Calculated properties

Li₂CdSiO₄ [Pmn2₁]
functional: HSE06
computed least direct gap: 4.90 eV
computed band gap with spin-orbit coupling: 4.58 eV

Sc6Zn2ON [Fm-3m]
functional: r2SCAN
volume: 16.6 Å³ per atom

Y₃Rh₉Si₂Sb₃ [P-62m]
functional: r2SCAN
electrons per atom (filled shells, Y 4d): 2.0
band centre from the Fermi level (filled shells, Y 4d): -3.14 eV
electrons per atom (filled shells, Rh 4d): 8.4
band centre from the Fermi level (filled shells, Rh 4d): -2.99 eV
electrons per atom (filled shells, Si 3p): 2.7
band centre from the Fermi level (filled shells, Si 3p): -4.58 eV

Nb₄Rh₅Ir [P-1]
functional: r2SCAN
nearest neighbours (Nb–Rh): 2.67 Å
nearest neighbours (Nb–Ir): 2.70 Å